Calculated properties

| Crystal | System | Functional | Remark | Result |
|---|---|---|---|---|
| β-Si₃N₄(0001) with a NH₂ coverage of 6.0 nm⁻² and a NH coverage of 6.0 nm⁻² | etch step (*N)2(*NH)SiF + CH2F2(g) → (*N)2SiF2 + *NH(CH2F) (CH2F2 breaking the Si-N back bond (to *NH)), surface unit cell of 1.50 nm² | transition-state theory on ωB97M-V//r2SCAN+rVV10 | r2SCAN+rVV10 missed its lab check on barriers | log10 of the rate per empty site in s⁻¹ for gas-phase reactant at 1 Torr crossing the barrier at 25 °C -64.5; log10 of the rate per empty site in s⁻¹ for gas-phase reactant at 1 Torr crossing the barrier at 250 °C -36.7; log10 of the rate per empty site in s⁻¹ for gas-phase reactant at 1 Torr crossing the barrier at 600 °C -21.6; log10 of the surface reaction rate constant in s⁻¹ at 25 °C, from the adsorbed state -58.4; log10 of the surface reaction rate constant in s⁻¹ at 250 °C, from the adsorbed state -29.0; log10 of the surface reaction rate constant in s⁻¹ at 600 °C, from the adsorbed state -13.3 |
| clean Si(001)-2×1, with one Ga atom in the nearest like top site that isn't bonded to the site | reaction PH3(g) → PH2* + H* (dissociative adsorption) at the two atoms of one dimer (bare Si and bare Si), 2.36 nm² cell | transition-state theory on r2SCAN+rVV10 | this method missed its lab check on barriers | base-10 logarithm of the per-site rate (s⁻¹, per free site) of barrier crossing from the gas at 1 Torr and 800 °C 4.5; base-10 logarithm of the per-site rate (s⁻¹, per free site) of barrier crossing from the gas at 1 Torr and 1000 °C 4.2 |
| alpha-AlF₃ (01-12) slab with one surplus AlF₃ formula unit on the surface | ligand transfer F* + SiCl(CH3)3 → Cl* + SiF(CH3)3, which hands Cl to the added Al atom (originally bonded to 5 F), surface unit cell of 1.92 nm² | transition-state theory on HSE06-D3(BJ)//r2SCAN+rVV10 | r2SCAN+rVV10 missed its lab check on barriers; the barrier may be largely the molecule's release from another site | log10 of the rate per empty site in s⁻¹ for gas-phase reactant at 1 Torr crossing the barrier at 150 °C -9.2; log10 of the rate per empty site in s⁻¹ for gas-phase reactant at 1 Torr crossing the barrier at 250 °C -7.3; log10 of the rate per empty site in s⁻¹ for gas-phase reactant at 1 Torr crossing the barrier at 350 °C -6.0; log10 of the surface reaction rate constant in s⁻¹ at 150 °C, from the adsorbed state -8.9; log10 of the surface reaction rate constant in s⁻¹ at 250 °C, from the adsorbed state -4.8; log10 of the surface reaction rate constant in s⁻¹ at 350 °C, from the adsorbed state -1.9 |
| stepped (000-1) surface of 4H-SiC (bilayer step height), all other surface sites capped by H | reaction SiH4(g) → SiH3* + H* (dissociative adsorption) at two neighbouring atoms of a step's edge (bare Si and bare Si), surface cell area 2.62 nm² | transition-state theory on ωB97M-V//r2SCAN+rVV10 | r2SCAN+rVV10 missed its lab check on barriers; a barrierless path may exist; a spin crossing wasn't calculated; a structure isn't fully relaxed; its electronic state is in doubt | base-10 logarithm of the per-site rate (s⁻¹, per free site) of barrier crossing from the gas at 1 Torr and 1100 °C 3.8; base-10 logarithm of the per-site rate (s⁻¹, per free site) of barrier crossing from the gas at 1 Torr and 1350 °C 3.8; base-10 logarithm of the per-site rate (s⁻¹, per free site) of barrier crossing from the gas at 1 Torr and 1600 °C 3.9 |
| chlorine-terminated m-HfO₂(-111) with a Cl surface density of 9.2 nm⁻² | ligand transfer Cl* + HCOOH → HCOO* + HCl, which hands HCOO to a top Hf atom (originally bonded to 4 O and 3 Cl), surface unit cell of 1.31 nm² | transition-state theory on r2SCAN+rVV10 | this method missed its lab check on barriers; a lower path may exist; includes the strain of a crowded layer | log10 of the rate per empty site in s⁻¹ for gas-phase reactant at 1 Torr crossing the barrier at 150 °C -7.2; log10 of the rate per empty site in s⁻¹ for gas-phase reactant at 1 Torr crossing the barrier at 250 °C -5.6; log10 of the rate per empty site in s⁻¹ for gas-phase reactant at 1 Torr crossing the barrier at 350 °C -4.6; log10 of the surface reaction rate constant in s⁻¹ at 150 °C, from the adsorbed state -0.4; log10 of the surface reaction rate constant in s⁻¹ at 250 °C, from the adsorbed state 2.2; log10 of the surface reaction rate constant in s⁻¹ at 350 °C, from the adsorbed state 3.9 |
| amorphous SiO₂ surface with a coverage of 4.1 OH/nm² | etch step (*O)3Si(OH) + H2O(g) → (*O)2Si(OH)2 + *OH (H2O breaking the Si-O back bond, with a neighbouring group of the surface as the proton's relay), Si center with Si-O distances of 1.59, 1.62, 1.64 and 1.65 Å before reaction, 1.65 Å bond cleaved, 1.45 nm² simulation cell | transition-state theory on RPBE//r2SCAN+rVV10 | r2SCAN+rVV10 missed its lab check on barriers; a higher saddle may lie on the way; one patch of a glass that a learned potential made; one site of one small amorphous model; the surface is metastable, as it has a lower form | log10 reaction rate (s⁻¹ per free site, from gas, 1 Torr, 25 °C) -21.1; log10 reaction rate (s⁻¹ per free site, from gas, 1 Torr, 250 °C) -11.5; log10 reaction rate (s⁻¹ per free site, from gas, 1 Torr, 600 °C) -6.3; log10 k (k in s⁻¹, reaction from the adsorbed state, 25 °C) -15.4; log10 k (k in s⁻¹, reaction from the adsorbed state, 250 °C) -3.8; log10 k (k in s⁻¹, reaction from the adsorbed state, 600 °C) 2.3 |
| Si₀.₅Ge₀.₅(100)-(2×1) surface, each dimer atom capped by one Cl | etch step Cl2(g) → Cl (held as an anion, near the surface but with no covalent bond to it) + Cl (on the site's own Ge and its neighbour Si), with the surface's Ge-Si (the named bond) parted (the first reaction of Cl2 near the Ge-Si dimer bond of (*Si)2(*SiCl)GeCl), site with one Si atom initially bonded to one Cl (2.04 Å) and three Ge (2.38, 2.39, 2.46 Å), 1.22 nm² surface cell | transition-state theory on HSE06-D3(BJ)//r2SCAN+rVV10 | r2SCAN+rVV10 missed its lab check on barriers; another bond may react more easily; one random arrangement of the alloy | log10 of the rate per empty site in s⁻¹ for gas-phase reactant at 1 Torr crossing the barrier at 25 °C -6.3; log10 of the rate per empty site in s⁻¹ for gas-phase reactant at 1 Torr crossing the barrier at 250 °C -2.6; log10 of the rate per empty site in s⁻¹ for gas-phase reactant at 1 Torr crossing the barrier at 600 °C -0.4; log10 of the surface reaction rate constant in s⁻¹ at 25 °C, from the adsorbed state 0.3; log10 of the surface reaction rate constant in s⁻¹ at 250 °C, from the adsorbed state 5.2 |
| clean 2×1-reconstructed Si(001) surface containing rebonded SB steps | reaction SiH2Cl2(g) → SiHCl2* + H* (dissociative adsorption) at the two atoms of the upper terrace's last dimer (bare Si and bare Si), surface cell area 4.73 nm² | transition-state theory on RPBE//r2SCAN+rVV10 | r2SCAN+rVV10 missed its lab check on barriers; the steps were kept buckled, though a level form with spins is lower in some methods | base-10 logarithm of the per-site rate (s⁻¹, per free site) of barrier crossing from the gas at 1 Torr and 400 °C -1.9; base-10 logarithm of the per-site rate (s⁻¹, per free site) of barrier crossing from the gas at 1 Torr and 600 °C -1.1; base-10 logarithm of the per-site rate (s⁻¹, per free site) of barrier crossing from the gas at 1 Torr and 800 °C -0.6; base-10 logarithm of the per-site rate (s⁻¹, per free site) of barrier crossing from the gas at 1 Torr and 1000 °C -0.2 |
| otherwise Cl-covered Ge(001)-2×1 | reaction SiH4(g) → SiH3* + H* (dissociative adsorption) at the two atoms of one dimer (bare Ge and bare Ge), 2.56 nm² cell | transition-state theory on rev-vdW-DF2//r2SCAN+rVV10 | r2SCAN+rVV10 missed its lab check on barriers | base-10 logarithm of the per-site rate (s⁻¹, per free site) of barrier crossing from the gas at 1 Torr and 300 °C 1.0; base-10 logarithm of the per-site rate (s⁻¹, per free site) of barrier crossing from the gas at 1 Torr and 400 °C 1.3; base-10 logarithm of the per-site rate (s⁻¹, per free site) of barrier crossing from the gas at 1 Torr and 500 °C 1.6 |
| Si(001)-2×1 with H background coverage around the reaction site and one Sb atom just beneath that site | reaction SiHCl3(g) → SiHCl2* + Cl* (dissociative adsorption) at the two atoms of one dimer (bare Si and bare Si), surface cell area 2.36 nm² | transition-state theory on rev-vdW-DF2//r2SCAN+rVV10 | r2SCAN+rVV10 missed its lab check on barriers; a lower path may exist | base-10 logarithm of the per-site rate (s⁻¹, per free site) of barrier crossing from the gas at 1 Torr and 400 °C 1.4; base-10 logarithm of the per-site rate (s⁻¹, per free site) of barrier crossing from the gas at 1 Torr and 600 °C 1.5; base-10 logarithm of the per-site rate (s⁻¹, per free site) of barrier crossing from the gas at 1 Torr and 800 °C 1.5; base-10 logarithm of the per-site rate (s⁻¹, per free site) of barrier crossing from the gas at 1 Torr and 1000 °C 1.6; log10 of the surface reaction rate constant in s⁻¹, starting from the adsorbed state, at 400 °C 9.8; log10 of the surface reaction rate constant in s⁻¹, starting from the adsorbed state, at 600 °C 10.3 |
| bare (-111) surface of monoclinic ZrO₂ | etch step NF3(g) → 2 F (each on 1 Zr) + F (on 2 Zr) + N (on 1 O), which forms NO, where the NO is held as a cation (NF3 breaking its N-F bond), surface unit cell of 1.33 nm² | transition-state theory on rev-vdW-DF2//r2SCAN+rVV10 | not checked against measurements | log10 of the rate per empty site in s⁻¹ for gas-phase reactant at 1 Torr crossing the barrier at 25 °C 3.5; log10 of the rate per empty site in s⁻¹ for gas-phase reactant at 1 Torr crossing the barrier at 250 °C 2.7; log10 of the rate per empty site in s⁻¹ for gas-phase reactant at 1 Torr crossing the barrier at 600 °C 2.5; log10 of the surface reaction rate constant in s⁻¹ at 25 °C, from the adsorbed state 9.9; log10 of the surface reaction rate constant in s⁻¹ at 250 °C, from the adsorbed state 10.9; log10 of the surface reaction rate constant in s⁻¹ at 600 °C, from the adsorbed state 11.5 |